DFT results

Task: estimate the HSE06 ΔSCF on r2SCAN+rVV10 geometries result for an O atom (in C2H5O; bonded to C, and to Hf of the surface) of reacted Si(OEt)4 (split into C6H15O3Si (on Hf and O) and C2H5O (on Hf)) on fluorinated (001) surface of monoclinic HfO2 with a bridging F coverage of 7.6 nm⁻² (0.95 nm⁻² coverage) (remark: not checked against measurements; one of several forms of this termination; the surface is metastable, as it has a lower form; other products may be lower).
Answer: O 1s core-level shift (CLS) referenced to O bonded to C and Si in gas-phase tetraethoxysilane -1.13 eV

Task: estimate the LAK on r2SCAN geometries result for an O atom (bonded to 2 In and 1 Ga at 1.84 to 2.16 Å) in amorphous multicomponent oxide with In, Ga and Zn cations in a mole ratio of 2:3:1 (defect-free quenched configuration #8) (remark: such values missed their lab check; a learned potential made the glass).
Answer: NQCC C_Q for ¹⁷O 4.15 MHz

Task: estimate the HSE06 hybrid DFT result for the W_Si defect in diamond cubic silicon in No. 227 (charge -1, spin 1/2, about D2d symmetry, nucleus: Si with 4 Si at 2.35 to 2.36 Å, 4.52 Å from the atom with the most spin, mean of 8 alike).
Answer: N↑ − N↓ in the atom's Voronoi cell 0.001 electrons

Task: estimate the r2SCAN with HSE06 band edges result for the Pt_Zr defect in PZT 50/50 in No. 160 (chemical potentials referenced to the elemental phases) (remark: not checked against measurements).
Answer: defect formation energy with E_F halfway between the VBM and CBM 9.35 eV and lowest-formation-energy charge state at midgap 0.00 e

Task: estimate the rev-vdW-DF2 result for a single Ag-for-Si substitution 0.7 Å under the mixed Si–Ti termination of TiSi(210) (b < c < a setting).
Answer: height h of Ag above the top atoms of the bare surface -0.59 angstrom, off-center displacement of Ag 0.09 angstrom, distance from the silver atom to its nearest silicon neighbor 2.46 angstrom, distance from the silver atom to its nearest titanium neighbor 2.58 angstrom, Bader charge of the silver atom -1.12 e and maximum host-atom displacement 0.11 angstrom

Task: estimate the r2SCAN+rVV10//rev-vdW-DF2 result for the elementary step *CH3CH(CH3)NH → *CH3CH(CH3)N + *H on the Ni/Si-terminated (010) facet of NiSi in the cell setting with b < a < c (remark: not checked against measurements).
Answer: energy change of the surface reaction, each species adsorbed on its own -0.34 eV

Task: estimate the ωB97M-V//r2SCAN+rVV10 result for the reaction O-H* + CoCl2(tmeda) → O-CoCl(tmeda)* + HCl (first ligand exchange; tmeda = tetramethylethylenediamine) on α-cristobalite SiO2(101) surface with a single-silanol density of 4.9 nm⁻² (1.63 nm² slab cell) (remark: r2SCAN+rVV10 missed its lab check on barriers; the saddle may be that of another motion).
Answer: E_a (relative to the adsorbed state) 1.15 eV, TS energy vs. separated reactants -0.16 eV, reverse activation energy from the adsorbed products 0.07 eV and energetic span of the reaction path, desorption included (largest rise from any state to a later one) 1.19 eV

Q: What does r2SCAN meta-GGA give for scandium trialuminide in No. 221 (Cu3Au-type structure, (100) biaxial tension, in-plane strains equal, out-of-plane direction relaxed) (remark: past the first instability in r2SCAN)?
A: The in-plane normal stress in the [010] direction at the highest stress (tensile positive, compressive negative) is 12.4 GPa, the tension-positive in-plane direct stress at right angles to [010] at the highest stress reached is 12.4 GPa, the min. Al-Sc distance at max. stress (neighbors defined at zero strain) is 2.96 angstrom, the longest Al-Sc distance at maximum stress among pairs that are neighbours in the undeformed lattice is 3.18 angstrom, the shortest Al–Al bond length at peak stress among bonds present in the unstrained crystal is 2.96 angstrom and the longest Al–Al bond length at peak stress (bonds as defined in the unstrained crystal) is 3.18 angstrom.

Task: estimate the r2SCAN meta-GGA result for an O atom (neighbours Ga at 1.84 Å (which has 4 O), Ga at 1.88 Å (4 O), Ga at 1.97 Å (3 O); 3.52 Å from the defect) at an O vacancy (charge 0; the missing O was bonded to 1 Ga and 3 Zn; nearest metals Ga at 1.6 Å, Zn at 1.7 Å, Zn at 2.6 Å, Zn at 2.8 Å and Ga at 3.2 Å) in amorphous Ga-Zn oxide (Ga:Zn = 1:5) (remark: such values missed their lab check; a learned potential made the glass).
Answer: NQCC C_Q for ¹⁷O 4.64 MHz and asymmetry parameter of the nuclear quadrupole interaction 0.32

Task: estimate the DFT-LDA result for polar orthorhombic (Pca21) HfO2 with Lu on 6.25% of the cation sites and compensating vacancies on 1.56% of the O sites ((111) film at -2% biaxial strain, one quasi-random Hf30Lu2O63 cell, single domain, axis 1 the long one and 3 along the polarization as counted from fluorite) (remark: not checked against measurements).
Answer: elastic modulus C44 92 GPa, elastic modulus C55 98 GPa and elastic modulus C66 137 GPa

Q: What does r2SCAN meta-GGA give for an O atom (bonded to 2 In and 1 Zn; 3.57 Å from the defect) at an O vacancy (charge 0; the missing O was bonded to 3 In and 1 Zn; nearest metals In at 1.8 Å, In at 2.0 Å, Zn at 2.5 Å, In at 2.7 Å and In at 3.5 Å) in a-InZnO (In:Zn = 1:3) (remark: such values missed their lab check; a learned potential made the glass; it may ionize in a larger cell)?
A: The NQCC C_Q for ¹⁷O is 4.89 MHz and the asymmetry parameter of the nuclear quadrupole interaction is 0.18.

Task: estimate the r2SCAN+rVV10 result for a vacuum-separated Hf0.5Zr0.5O2 (101) slab containing 8 cation planes and constructed from the non-centrosymmetric orthorhombic structure (space group Pca2_1) (each surface takes up 3 O as peroxide per 37 Å² cell, polar direction c, Hf and Zr ordered in alternate layers) (remark: the same calculation in HSE06 missed its lab check; the k-mesh can miss a band edge).
Answer: bulk-based ionization potential (IP) of the positive polar face 7.19 eV and bulk-referenced ionization potential of the negatively polarized surface 9.10 eV

Task: estimate the r2SCAN+rVV10 result for the removal of one surface atom as NH3(g) on AlN(0001) (0.75 ML NH2 and 0.25 ML NH3 filling the Al top sites) + 2.0 HCl adsorbed per nm² (lateral cell area of 1.00 nm²) (remark: not checked against measurements; a rebuilt layer, which a real surface needn't reach; an upper bound; the polar slab has an unscreened field).
Answer: E_removal (easiest site found, any ligands from the surface) 0.75 eV

Task: estimate the HSE06 hybrid DFT result for S_N-Be_Ga in hexagonal gallium nitride (ground-state structure at each charge state q) (remark: not checked against measurements).
Answer: formation energy change ΔE_form of the defect in charge state 0 for a -1.5% hydrostatic change in cell volume 81 meV, formation energy change ΔE_form of the defect in charge state 0 for a +1.5% hydrostatic change in cell volume -82 meV, formation energy at -2% (001) biaxial strain relative to the unstrained crystal, q = 0 166 meV, formation energy at +2% (001) biaxial strain relative to the unstrained crystal, q = 0 -178 meV, change in defect formation energy at -1% strain under uniaxial stress along [100] for charge state 0, most favorable orientation 8 meV and change in defect formation energy at +1% strain under uniaxial stress along [100] for charge state 0, most favorable orientation -40 meV

Task: estimate the r2SCAN+rVV10 result for the reaction Ga-O + HBr → Ga-Br + H-O of one molecule with one Ga-O bond in Ga2O3 (amorphous) (in the product state for one representative 1.84 Å Ga–O bond, attacked Ga initially coordinated by 4 O, leaving O by 3 Ga at 114° and 114° to that bond) (remark: a learned potential made the glass; other bonds change too; the molecule falls apart with no barrier; the attacked bond doesn't fully break).
Answer: distance between the attacked Ga and the leaving O 1.85 angstrom, distance from the molecule-derived Br to the attacked Ga site 2.65 angstrom, interatomic distance between the reacting molecule's Br and the migrating H 2.93 angstrom and distance between the leaving O and the transferred H 1.02 angstrom

Task: estimate the HSE06 on r2SCAN geometries result for an O atom (bonded to 2 Ga and 1 Zn; 3.56 Å from the defect) at interstitial H (charge -1; as a hydroxyl; nearest metals Ga at 2.4 Å, Zn at 2.4 Å, Zn at 2.5 Å, Ga at 3.0 Å and Ga at 3.4 Å) in a-GaZnO (Ga:Zn = 2:1) (remark: such values missed their lab check; a learned potential made the glass; metals trap two of the electrons; includes a lasting rearrangement of the glass).
Answer: NQCC C_Q for ¹⁷O 3.93 MHz

Q: What does r2SCAN meta-GGA give for Be_Si-Al_Si in 4H-silicon carbide (ground-state structure at each charge state q) (remark: the spin is unsure; not checked against measurements)?
A: The lowest principal elastic dipole moment at charge 0 (positive sign: defect expands the lattice) is -2.3 eV, the intermediate eigenvalue of the elastic dipole tensor in charge state 0 (positive for lattice expansion) is 4.8 eV and the P_1 in the 0 charge state (elastic dipole principal values ordered P_1 ≥ P_2 ≥ P_3, positive for dilatation of the crystal) is 7.9 eV.

Task: estimate the optB88-vdW//rev-vdW-DF2 result for the C–H activation step 1,3-CHD(ad) → c-CH2CHCHCHCHCH(ad) + H(ad) on iridium (100) (chd: 1,3-cyclohexadiene) (remark: not checked against measurements).
Answer: energy change of the surface reaction, each species adsorbed on its own -0.86 eV

Task: estimate the optB86b-vdW on r2SCAN geometries result for vacancy-mediated migration of titanium in niobium disilicide in No. 180 (substitutional on the Nb site, paired with a Nb vacancy, chemical potentials limited by the elemental phases or spontaneous vacancy formation, competing compounds neglected) (remark: the same calculation in r2SCAN missed its lab check; an upper bound; diffusion in real samples may be far faster).
Answer: Q with thermal equilibrium vacancies (Nb-rich limit) 8.20 eV and Q with thermal equilibrium vacancies (Si-rich limit) 6.60 eV

Task: estimate the DFT (PBEsol) result for substitutional Mn (Ag site) at the 1/2⟨110⟩ dislocation of edge character in silver in No. 225 (b = 1/2⟨110⟩, line direction ⟨112⟩, slip plane (111), defect spacing of 9.9 Å along the line) (remark: the same calculation in r2SCAN missed its lab check; only the best place tried, as it's hardly bound or is repelled).
Answer: E_b to the dislocation, positive if attractive 0.01 eV

Q: What does PBEsol (partly with r2SCAN force constants) + T-matrix and Boltzmann transport give for interstitial Ar in C in Fd-3m (neutral) (remark: the same calculation in r2SCAN missed its lab check; from a small supercell, whose images affect the defect strongly)?
A: The concentration of defects at which the phonon thermal conductivity at 300 K falls by 10% is 1.5e+18 per cm³ and the concentration of defects at which the phonon thermal conductivity at 300 K falls by 50% is 2.1e+19 per cm³.

Q: What does DFT-LDA give for AlN in the flat-layer P6_3/mmc-type hexagonal structure (planarity imposed), with Ga on 4.17% and Gd on 4.17% of cation sites (0 GPa, Al44Ga2Gd2N48 quasirandom supercell, single configuration) (remark: not checked against measurements)?
A: The energy above the wurtzite phase is 206.6 meV per formula unit.

Q: What does r2SCAN meta-GGA give for Ag at the Σ13 (31-40) symmetric tilt grain boundary about [0001] in hcp Ru (most open Ru substitutional site, solute coverage 1/0.83 nm⁻²) (remark: this method missed its lab check)?
A: The E_seg vs. substitutional solute in bulk Ru (E_seg < 0: segregation favored) is -1.22 eV.

Q: What does r2SCAN ΔSCF on r2SCAN+rVV10 geometries give for a C atom (bonded to H, 2 C and Ni; one of 6 alike) of intact adsorbed NiCp2 on bare CoSi2(111), ending in a Si-Co-Si trilayer (coverage 0.91 per nm²) (remark: not checked against measurements; partly dissociated, with a bond stretched by over 18%)?
A: The shift in C 1s core ionisation energy (binding energy plus adsorbate-free surface work function) relative to carbon attached to 4 H in CH4 gas is -1.27 eV, the initial-state C 1s binding energy shift (vs. C bound to 4 H in gaseous CH4, work function of the adsorbate-free surface added) is 2.58 eV and the final-state (FS) term of the C 1s CLS (ref. C bound to 4 H in CH4 gas, adsorbate-free surface WF added) is -3.85 eV.

Task: estimate the LAK on r2SCAN geometries result for a Zn atom (bonded to 4 O; 2.53 Å from the defect) at interstitial H (charge +1; as a hydroxyl; nearest metals Zn at 2.5 Å, Zn at 2.5 Å, In at 2.6 Å, Zn at 2.9 Å and Zn at 2.9 Å) in a-InZnO (In:Zn = 1:1) (remark: such values missed their lab check; a learned potential made the glass).
Answer: ⁶⁷Zn NMR quadrupolar coupling parameter C_Q -23.6 MHz

Task: estimate the HSE06 ΔSCF on r2SCAN geometries result for Si_Al-La_Al in alpha-aluminum oxide in No. 167 (charge +1, atom: O with 1 Si at 1.84 Å, 2 Al at 1.85 to 1.92 Å and 1 La at 2.52 Å, 1.8 Å from the defect) (remark: such values missed their lab check).
Answer: E_B(O 1s) − E_B(O 1s, perfect crystal) 0.32 eV

Task: estimate the r2SCAN on HSE06 geometries result for H_i-Ag_Zn in B4 zinc oxide (charge +1, spin 1/2, about Cs symmetry, nucleus: Zn with 4 O at 1.94 to 2.01 Å, 3.03 Å from the atom with the most spin, mean of 2 alike) (remark: sensitive to the k-mesh).
Answer: N↑ − N↓ in the atom's Voronoi cell 0.009 electrons

Q: What does HSE06 + transition-state theory with r2SCAN prefactors give for hydrogen interstitial (H_i) in a-In-Ga-Zn-O with In:Ga:Zn = 1:1:2 (structure 3, 162 atoms per cell) (remark: a learned potential made the glass; the activation energy is too high, to judge by measurements)?
A: The E_a from an Arrhenius fit of the defect diffusivity over 100–400 °C, charge state +1 is 0.92 eV and the lg(D_0 / cm² s⁻¹), charge state +1, Arrhenius fit over 100–400 °C is -1.8.

Q: What does r2SCAN meta-GGA give for Si diffusion along the coincidence interface of Mo(110) with Si-terminated 3C-SiC(111) (matched at 6:5 surface cells, rotated by 19.5°, SiC strained by 2.3% and 0.2%) (remark: this method missed its lab check; an idealized interface)?
A: The energy difference between substitutional Si and the most stable state of Si there is 0.00 eV.

Q: What does r2SCAN+rVV10 give for a regular Zn-O bond near the interface of an amorphous Al2O3 film on ZnO(11-20) (0.1 Å into the ZnO from interface 1, total charge 0, reaction: Zn-O + H2 → Zn-H + H-O) (remark: one path at one site in one model; not checked against measurements)?
A: The transition-state energy, E_TS, with the bare neutral site and H2 in the gas phase as the energy zero is 2.34 eV and the formation energy of the final state from the neutral site and gas-phase H2 is 1.93 eV.

Q: What does DD-RSH-CAM give for the Sb_Al defect in ordered Ga0.75Al0.25P in No. 215 (ordered alloy)?
A: The (+/2+) defect level above the top of the valence band is 1.33 eV, the (+/2+) defect level below the bottom of the conduction band is 1.05 eV, the (0/+) defect level above the top of the valence band is 1.63 eV and the (0/+) defect level below the bottom of the conduction band is 0.74 eV.

Task: estimate the DD-PBE0 on HSE06 geometries result for a vanadium-for-silicon substitution in sinoite (disilicon dinitride oxide) (charge 0, spin 1/2, about C1 symmetry, nucleus: Si with 1 O at 1.62 Å and 3 N at 1.71 to 1.73 Å, 3.16 Å from the atom with the most spin).
Answer: N↑ − N↓ in the atom's Voronoi cell 0.006 electrons